Calculated properties

Calculations on B3In2P2Sb3 (Imm2) with DFT-r2SCAN yield a volume of 22.0 A^3/atom.